{"formula": "AgCuHgSnSe4", "sg": "I-4", "xc": "r2SCAN", "formation energy from the elements [eV per atom]": -0.3}
{"formula": "Ca3Fe12Ti16VO48", "sg": "R3", "xc": "r²SCAN+U", "bulk elastic modulus [GPa]": 207}